{"compound": "sandwich of m-phase HfO2(010) between tungsten (110) slabs (oxygen content raised by 5.6 atoms per nm²)", "system": "O atom (bonded to 3 Hf at 2.04 to 2.09 Å; 3.0 Å from the defect's centre; 4.4 Å into the monoclinic HfO2(010) from the electrode's outer plane) at Si on Hf's site (2.0 Å into the monoclinic HfO2(010) from the electrode's outer plane) in a stack", "method": "LAK ΔSCF on r2SCAN geometries", "remark": "atoms' shifts narrowly missed their lab check; one small model of the interface; includes a wider rearrangement of the stack; the shift's zero is unsure by a few tenths of an eV", "O 1s core-level binding-energy shift ΔEB from the mean peak position 3 to 5.5 Å from the metal in monoclinic HfO2(010) with the defect absent [eV]": -0.31}
{"compound": "clean (100) surface of silicon with p(2×2) ordering of buckled dimers", "system": "O atom (in O4Ru; bonded to Ru, and to Si of the surface; O-Ru 2.04 Å, O-surface Si 1.60 Å; one of 2 alike) of reacted RuO4 (inserted into a surface Si-Si bond), coverage 0.85 per nm²", "method": "r2SCAN ΔSCF on r2SCAN+rVV10 geometries", "remark": "not checked against measurements; other products may be lower", "ΔBE(O 1s) vs. O bonded to Ru in RuO4(g) [eV]": -4.54, "initial-state contribution to the O 1s core-level shift relative to O bonded to Ru in gas-phase RuO4 [eV]": -2.52, "final-state term of ΔBE(O 1s) vs. gas-phase RuO4 (reference O bonded to Ru) [eV]": -2.02}
{"compound": "amorphous In-Ga-Zn oxide (In:Ga:Zn = 10:1:1)", "system": "random atom, defect-free", "method": "HSE06 ΔSCF on r2SCAN geometries", "remark": "not checked against measurements; a learned potential made the glass", "O 1s XPS binding-energy shift from the element's mean in the defect-free film (56-site average) [eV]": 0.03, "XPS binding-energy shift of O 1s from the oxygen average in the defect-free film (lowest value among 56 sites) [eV]": -0.84, "O 1s chemical shift with respect to the average O 1s binding energy in the defect-free film, highest of 56 sites [eV]": 1.26, "1-standard-deviation spread of the O 1s XPS chemical shift over 56 sites [eV]": 0.38, "O 1s core-level binding energy shift relative to the O average in the defect-free film, averaged over the 5 sites bonded to 2 In and 1 Ga [eV]": 0.23, "O 1s core-level binding energy shift relative to the O average in the defect-free film, averaged over the 3 sites bonded to 2 In and 1 Zn [eV]": -0.28}
{"compound": "fluorinated monoclinic HfO2(001), with 7.6 bridging F per nm²", "system": "O atom (bonded to C, and to Hf of the surface) of intact adsorbed CO2, coverage 0.95 per nm²", "method": "HSE06 ΔSCF on r2SCAN+rVV10 geometries", "remark": "not checked against measurements; one of several forms of this termination; the surface is metastable, as it has a lower form", "ΔBE(O 1s) vs. O bonded to C in CO2(g) [eV]": -0.29}
{"compound": "amorphous Ga-Zn mixed oxide with a molar Ga-to-Zn ratio of 2:1", "system": "O atom (neighbours Ga at 1.82 Å (which has 4 O), Ga at 1.92 Å (5 O), Ga at 1.94 Å (4 O); 2.7 Å from the defect) at an O vacancy (charge 0; the missing O was bonded to 2 Ga and 1 Zn; nearest metals Zn at 1.5 Å, Ga at 1.6 Å, Ga at 1.8 Å, Ga at 3.1 Å and Ga at 3.3 Å)", "method": "r2SCAN ΔSCF", "remark": "not checked against measurements; a learned potential made the glass", "O 1s XPS binding energy shift vs. the mean over O atoms in the defect-free film [eV]": -0.07}
{"compound": "hydroxylated (001) face of anatase-phase TiO2 bearing 4.7 terminal OH groups per square nanometer", "system": "O atom (in C12H21O2Ti; bonded to C and Ti; accepting an H bond from O; one of 2 alike) of the adsorbed product of the step O-H* + Ti(C5Me5)(OMe)3 → O-Ti(C5Me5)(OMe)2* + MeOH, coverage 0.78 per nm²", "method": "PBEsol ΔSCF on r2SCAN+rVV10 geometries", "remark": "not checked against measurements; the real surface's full reconstruction is left out; the product may have lower forms", "core-level O 1s binding-energy shift (relative to O bonded to C and Ti in gaseous Ti(C5Me5)(OMe)3) [eV]": 0.15}
{"compound": "amorphous Al2O3 film on a β-Ga2O3(-201) substrate", "system": "O atom (bonded to 2 Al at 1.76 Å and 1 Ga at 2.27 Å; 2.1 Å from the defect's centre; 0.9 Å into the amorphous Al2O3 from the interface) at an O vacancy (charge +2; 1.0 Å into the amorphous Al2O3 from the interface) in a stack", "method": "PBEsol ΔSCF on HSE06 geometries", "remark": "atoms' shifts narrowly missed their lab check; one small model of the interface; the glass has partly ordered; includes this model's interface dipole", "total O 1s core-level shift referenced to the mean line of defect-free β-Ga2O3 [eV]": 0.54, "initial-state part of the O 1s shift (relative to the mean line inside the β-Ga2O3 without the defect) [eV]": 0.02, "final-state (screening) part of the O 1s shift (relative to the mean line inside the β-Ga2O3 without the defect) [eV]": 0.52}
{"compound": "pristine molybdenum (110) substrate", "system": "O atom (bonded to S, and to 2 Mo of the surface; one of 2 alike) of intact adsorbed SO2, coverage 0.89 per nm²", "method": "r2SCAN ΔSCF on r2SCAN+rVV10 geometries", "remark": "not checked against measurements; at best metastable, as a reacted form is lower", "O 1s BE shift (after adding the work function of the surface without adsorbates, reference: O attached to S in SO2 vapor) [eV]": -4.24, "O 1s BE shift, initial-state part (adsorbate-free surface WF added, reference: O bonded to S in gas-phase SO2) [eV]": 0.00, "O 1s BE shift due to final-state effects, referenced to O bound to S in SO2 vapor (WF of the adsorbate-free surface added to the BE) [eV]": -4.24}
{"compound": "hydroxylated h-La2O3(0001) with 10.0 OH nm⁻²", "system": "O atom (in C6H17N2OZr; bonded to H and Zr, and to La of the surface; accepting an H bond from O) of the adsorbed product of the step O-Zr(NEtMe)3* + H2O → O-Zr(NEtMe)2(OH)* + HNEtMe (earlier: Zr(NEtMe)4 binds at O-H and loses NEtMe as HNEtMe), coverage 0.83 per nm²", "method": "HSE06 ΔSCF on r2SCAN+rVV10 geometries", "remark": "not checked against measurements; one of several forms of this termination; the surface is metastable, as it has a lower form; the product may have lower forms; a little less sure, as it converged slowly", "EB(O 1s) − EB(O 1s of O bonded to 2 H in gas-phase H2O) [eV]": -4.87}
{"compound": "glassy Ga2O3", "system": "O atom (neighbours Ga at 1.83 Å (which has 4 O), Ga at 1.94 Å (5 O), Ga at 2.09 Å (5 O); 1.63 Å from the defect) at an O vacancy (charge +2; the missing O was bonded to 3 Ga; nearest metals Ga at 1.9 Å, Ga at 1.9 Å, Ga at 2.0 Å, Ga at 3.1 Å and Ga at 3.2 Å)", "method": "r2SCAN ΔSCF", "remark": "not checked against measurements; a learned potential made the glass; without the cell's charged background, about 0.2 eV higher per unit of positive charge", "O 1s XPS binding energy shift vs. the mean over O atoms in the defect-free film [eV]": 0.43}
{"compound": "a-Al2O3 on a-SiO2", "system": "O atom (bonded to 1 Si at 1.60 Å and 1 Al at 1.74 Å with an angle of 134°; 2.5 Å from the defect's centre; 1.2 Å into the amorphous SiO2 from the interface) at an O vacancy with added H (charge +1; 1.1 Å into the amorphous Al2O3 from the interface) in a stack", "method": "r2SCAN ΔSCF on HSE06 geometries", "remark": "atoms' shifts narrowly missed their lab check; one small model of the interface; includes this model's interface dipole", "ΔEB(O 1s) referenced to the average line position inside the a-Al2O3 layer without the defect [eV]": -0.06}
{"compound": "amorphous In-Ga-Zn oxide (In:Ga:Zn = 1:3:2)", "system": "O atom (of those within 4 Å) whose 1s level changes most at an O vacancy (charge 0)", "method": "HSE06 ΔSCF on r2SCAN geometries", "remark": "not checked against measurements; a learned potential made the glass; some sites include a lasting rearrangement of the glass", "mean shift in O 1s core-electron binding energy (ΔCEBE) across the 4 sites whose first coordination shell is 1 In, 2 Ga and 1 Zn, measured from the O average in the defect-free film [eV]": 0.46, "mean shift in O 1s core-electron binding energy (ΔCEBE) across the 3 sites whose first coordination shell is 1 In, 1 Ga and 1 Zn, measured from the O average in the defect-free film [eV]": -0.26}